DFT results

monoclinic HfO₂, Y–Nb defect pair (YHf–NbHf), in its lowest form at each charge / HSEsol (remark: the supercell may bias an open shell's anisotropy; not checked against measurements) / lowest principal value of the elastic dipole (positive if it expands the crystal) (charge +1, Fermi level at the valence band top): 1.1 eV / middle principal value of the elastic dipole (positive if it expands the crystal) (charge +1, Fermi level at the valence band top): 3.3 eV / highest principal value of the elastic dipole (positive if it expands the crystal) (charge +1, Fermi level at the valence band top): 4.9 eV
gallium zinc oxide (amorphous, 1 Ga per 5 Zn), Zn atom (bonded to 5 O; to 4 O without the defect; 3.67 Å from the defect) at interstitial H (charge -1; as H on metal; nearest metals Zn at 1.6 Å, Zn at 1.7 Å, Zn at 2.7 Å, Zn at 2.9 Å and Zn at 3.0 Å) / DFT-r2SCAN (remark: such values missed their lab check; a learned potential made the glass; usually not the lowest form at this charge; includes a lasting rearrangement of the glass; the sign means little, as η is near 1) / quadrupole coupling C_Q of ⁶⁷Zn: 15.6 MHz / field-gradient asymmetry η: 0.90